Simulation summary

With PET-OMAD-S (machine-learned potential), we obtain for the (100) face of InGaSTe (Pmn2$_{1}$) (4.1 Å slab) a surface energy of 0.18 J m⁻².